Calculated properties

orthorhombic calcium platinum oxide (CaPt3O6) (Cmmm, No. 65) by r²SCAN+rVV10 → magnetic moment 0.00 μB per atom
orthorhombic titanium rhodium boride (Ti2RhB2) (Pbam, No. 55) by DFT (r2SCAN) → density 6.66 g/cm³, energy above competing phases 34 meV/atom, cohesive energy 6.40 eV/atom, states at Fermi level 0.46 per eV per atom
orthorhombic MgBCH (Pmn21, No. 31), pair: B C by PET-MAD scaled to r²SCAN, in a cluster expansion on structures that the potential relaxed and DFT didn't → share of antisites at 1000 K by a learned potential's cluster expansion, scaled to DFT 0.0 %, ordering energy by a learned potential's cluster expansion, scaled to DFT 210 meV per atom
hexagonal Th2Tc3Al intermetallic (P63/mmc, No. 194) by DFT (r2SCAN) → formation energy -0.27 eV per atom
cubic zirconium cobalt hydride (ZrCoH6) (F-43m, No. 216) by DFT (r2SCAN) → highest vibration at Γ, without the longitudinal shift 1794 cm⁻¹, lowest optical vibration 210 cm⁻¹, frequency of H in step with its own copies 1197 cm⁻¹
triclinic potassium sodium beryllium fluoride (KNaBe2F6) (P1, No. 1) by r²SCAN+rVV10 (remark: without LO-TO splitting) → highest zone-center phonon 941 cm⁻¹
rhombohedral rubidium dysprosium oxide (RbDyO2) (R-3m, No. 166) by PBEsol, Reuss's bound at 300 K → Reuss bulk modulus at 300 K by PBEsol 82 GPa
rhombohedral holmium scandium niobium carbide (Ho3ScNb4C8) (R-3m, No. 166) by DFT (r2SCAN) (remark: 4f moments left out) → magnetic moment 0.00 μB per atom
cubic MgRh2Ga intermetallic (Fm-3m, No. 225) by DFT (PBEsol) → calculated band gap 0.00 eV
hexagonal tantalum disilicide by r²SCAN+rVV10 → share of sunlight that a flat surface absorbs 50 %, plasmonic quality −ε1/ε2 at 633 nm 0.00, reflectance at 633 nm 46 %, transmittance of daylight through a film 10 nm thick 19 %, contrast of the reflectance between polarisations at 633 nm 3 points, ratio of the second-greatest to the greatest of the three principal plasma energies 0.79
tetragonal Be4BC (P4/mmm, No. 123) by DFT (r2SCAN) → calculated band gap 0.00 eV
hexagonal titanium zinc carbide (Ti2ZnC) (P63/mmc, No. 194) by PBEsol, quasi-harmonic to first order → mean linear thermal expansion from 300 to 1000 K by PBEsol 10.6 10⁻⁶/K, mean linear thermal expansion at 300 K by PBEsol 9.5 10⁻⁶/K, mean Grüneisen parameter at 300 K by PBEsol 1.45
tetragonal Ba2RbSbS5 (I4/mcm, No. 140) by DFT (r2SCAN) → calculated Kane energy of the transition across the least direct gap 0.00 eV
orthorhombic zirconium copper silicide (ZrCuSi) (Pnma, No. 62) by r²SCAN+rVV10 → share of sunlight that a flat surface absorbs 49 %, plasmonic quality −ε1/ε2 at 633 nm 0.00, reflectance at 633 nm 49 %, transmittance of daylight through a film 10 nm thick 24 %, contrast of the reflectance between polarisations at 633 nm 6 points, ratio of the second-greatest to the greatest of the three principal plasma energies 0.76
AgScTe2 (R-3m) by HSE06 with spin-orbit coupling → excess of the least direct gap over the band gap by HSE06 with spin-orbit coupling 0.67 eV, narrowing of HSE06's band gap by spin-orbit coupling 0.30 eV
CuNiO2 (C2/m) by r²SCAN+U → largest atomic moment 1.64 μB, magnetisation 0.00 T